Pt2SnHfSe8 in P2/m by MACE-MPA-0+D3(BJ) (machine-learned potential) → heat of formation -0.58 eV/atom
Ag2Sr2AsPO8 in Amm2 by HSE → mean separation ⟨d⟩ between phosphorus and its 4 closest neighbors 1.548 angstrom
HfFr2F6 in P-3m1 by r²SCAN → unit-cell parameter a 6.509 angstrom, calculated density 6.595 g/cm^3, average nearest-neighbour interatomic distance 2.271 angstrom
ZnPbRb2F6 in Fm-3m by GGA-PBEsol → elastic stiffness constant C44 11.54 GPa, Voigt-Reuss-Hill Poisson ratio ν_VRH 0.357, longitudinal sound speed in the polycrystalline material 4.002 km s⁻¹, polycrystalline shear wave velocity 1.888 km s⁻¹, Debye temperature Θ_D from the average sound velocity 244.3 K
NbTi2 in Fd-3m by SevenNet-l3i5 (machine-learned potential) → compression modulus 99 GPa
YSbO3 in R3m, under 1.5 GPa by MACE-MPA-0 (machine-learned potential) → average volume per atom 18.0 Å³/atom
zinc gallate (ZnGa2O4) in Imma by HSE → theoretical minimum direct band gap 3.368 eV
vanadium diselenide (VSe2) in P6_3/mmc, constrained to the VS2 lattice by rVV10 (remark: without LO-TO splitting) → highest Γ-point phonon frequency 360 cm⁻¹
Mo6NbTi in P4/mmm by GGA-PBEsol → density of states N(E) averaged over approximately E_F ± 0.2 eV 0.597 states/eV per atom, Hill shear modulus 101.3 GPa, Young's modulus (Voigt–Reuss–Hill average) 267.4 GPa, elastic stiffness constant C11 374.1 GPa, elastic stiffness constant C12 209.6 GPa, elastic stiffness constant C13 155.3 GPa
1T-tantalum disulfide in P-3m1, (0001) biaxial strain, ε_∥ = +2.4%, ε_⊥ = 0 by HSE06+D3(BJ) → density of states N(E) averaged over approximately E_F ± 0.2 eV 0.465 states/eV per atom, average band velocity magnitude at E_F 5.843 10⁵ m/s, total energy per atom referenced to zero strain 15.16 meV/atom, average in-plane stress (tensile positive) 5.474 GPa
ordered AlP0.8Sb0.2 in I-4 by PET-OMAD-S (machine-learned potential) → elastic stiffness constant C44 51.30 GPa, Voigt-Reuss-Hill Poisson ratio ν_VRH 0.276, estimated Vickers hardness (empirical correlation) 5.965 GPa, longitudinal sound speed in the polycrystalline material 6.649 km s⁻¹, polycrystalline shear wave velocity 3.699 km s⁻¹, Debye temperature Θ_D from the average sound velocity 438.4 K
Ta4P4Te3Se in C2 by PET-MAD-S 1.6 (machine-learned potential) → heat of formation -0.57 eV/atom